Calculated properties

Ca(IO3)2 [P21]
functional: r2SCAN+rVV10
pressure coefficient of the mean refractive index: 56.31 10⁻³ per GPa
highest photoelastic stress coefficient: 30.01 per TPa
highest AO figure of merit for longitudinal acoustic waves: 137.60 10⁻¹⁵ s³/kg
highest value of the Brillouin figure n⁷p²/(ρv): 1060.1 10⁻⁹ m² s/kg

Lu2O3 [R-3c], temperature: 300, mass of: O, mass: 4.0
functional: Boltzmann equation in r2SCAN, with O's mass set to 4
orientation-averaged phonon thermal conductivity at 300 K from the Boltzmann transport equation using r²SCAN and a modified mass for one element: 26.94 W/(m K)
lattice thermal conductivity along the most conductive direction at 300 K (BTE, r2SCAN, atomic mass of one element changed): 28.14 W/(m K)
lowest directional κ_L at 300 K (r2SCAN, phonon BTE, mass of one element altered): 24.53 W/(m K)
ratio of maximum to minimum directional lattice thermal conductivity at 300 K from the Boltzmann transport equation with r2SCAN and an altered atomic mass for one element: 1.15
isotopically pure average lattice thermal conductivity at 300 K (r2SCAN, BTE, one element's mass changed): 26.95 W/(m K)
r²SCAN BTE mode-averaged phonon linewidth normalized by frequency at 300 K with mass substitution on one element: 1.00 %

Ac1 Cr1 O3 [#221]
functional: r²SCAN
calculated VBM–CBM gap: 2.46 eV

B3 La1 O6 [#14], (011) surface plane
functional: r²SCAN
surface energy: 1.10 J/m2

Ag3 Ge15 O26 [#6]
functional: r²SCAN
magnetization M: 0.00 Bohr magnetons per atom

Mn1 O4 Pd1 [#18]
functional: HSE
formation energy per atom: -0.89 eV per atom

In1 O3 Ta1 [#227], (100) surface plane
functional: r²SCAN
surface energy: 0.86 J/m2

Cd3InAsSe2S [Pmm2]
functional: r²SCAN
formation energy per atom: -0.66 eV per atom

BaSr3Zn4Sn19 [R3c]
functional: r2SCAN+rVV10
shear modulus: 19 GPa
Young's modulus: 48 GPa

B1 Be2 Cu1 S4 [#111]
functional: r²SCAN
crystallographic density D_x: 3.20 g cm⁻³
decomposition energy ΔE_d (compound minus competing phases): 68 meV/atom
energy of cohesion: 4.45 eV per atom

Ga1 In1 Ni3 Zn1 [#187]
functional: GGA-PBEsol
average volume per atom: 14.6 Å^3/atom

Al4 Be2 Co1 [#63]
functional: r²SCAN
formation energy per atom: -0.15 eV per atom

wurtzite GaAs [#186]
functional: r²SCAN
magnetization M: 0.00 Bohr magnetons per atom

Cl1 Cr1 Ga1 O4 V1 [#2]
functional: r2SCAN+U
shear modulus: 52 GPa
Young's modulus: 132 GPa

ilmenite-type MgSnO3, (10-14) surface plane
functional: r²SCAN
surface energy: 1.31 J/m2

ordered In0.5Ga0.5SeCl [#4]
functional: HSE
calculated VBM–CBM gap: 3.41 eV

Al5O3N3 [Pmm2]
functional: HSE
calculated VBM–CBM gap: 5.04 eV

ordered CaIn2As1.5P0.5 [#156]
functional: r2SCAN+rVV10
average volume per atom: 26.0 Å^3/atom

Ag1 Sc1 Te2 [#166], (10-14) surface plane
functional: r²SCAN
surface energy: 0.17 J/m2

Pb4Sn2TaAsO13 [P21], temperature: 500
functional: Boltzmann equation in r2SCAN
BTE-calculated mean phonon thermal conductivity κ_ph at 500 K using the r²SCAN functional: 1.09 W/(m K)
lattice thermal conductivity along the least conductive direction at 500 K (BTE, r2SCAN): 1.06 W/(m K)
lattice thermal conductivity anisotropy ratio κ_max/κ_min at 500 K (BTE, r2SCAN): 1.05
mean relative phonon linewidth at 500 K (BTE, r2SCAN): 6.87 %
r2SCAN BTE coherent share of κ_lat at 500 K: 68.92 %

ordered W0.25Mo0.75Re [#5]
functional: r²SCAN
average volume per atom: 15.3 Å^3/atom

Fe1 S4 V2 [#12]
functional: r²SCAN
magnetization M: 0.00 Bohr magnetons per atom

Ag1 Ca2 O3 [#15]
functional: r²SCAN
formation energy per atom: -2.20 eV per atom

Hg1 S2 Tl2 [#58]
functional: r²SCAN
magnetization M: 0.00 Bohr magnetons per atom

Ag4 Br8 Li2 Pb1 [#164]
functional: r2SCAN+rVV10
calculated VBM–CBM gap: 2.32 eV

Li1 Rh2 Th1 [#123], spin-orbit: if heavy
functional: the bands' velocities (r2SCAN, with PBEsol's spin-orbit correction)
unscreened plasma frequency (r2SCAN, spin-orbit corrected where applicable): 4.93 eV

F6 N1 O1 P1 [#146]
functional: the Bethe-Salpeter equation for an X-ray absorption spectrum (on r2SCAN's bands)
X-ray absorption cross section at the first maximum of the nitrogen K edge from the Bethe–Salpeter equation: 17.28 Mb

Mg4 O5 V1 [#194]
functional: r2SCAN+U
formation energy per atom: -2.86 eV per atom

NaLi7Mg4Cd4Bi8 [I-4m2]
functional: r2SCAN+rVV10
bulk modulus K: 36 GPa

ScHO [P63mc]
functional: r2SCAN+rVV10
formation energy per atom: -2.32 eV per atom

Cu3 Mg1 [#221]
functional: r²SCAN
root mean square Fermi velocity: 11.23 10⁵ m/s
plasma frequency ω_p along a: 8.75 eV
Drude plasma frequency for E ∥ b: 8.75 eV
intraband plasma frequency for c-axis polarisation: 8.75 eV

Ba1 Ga2 La2 O8 Pb1 [#4]
functional: r²SCAN
formation energy per atom: -2.72 eV per atom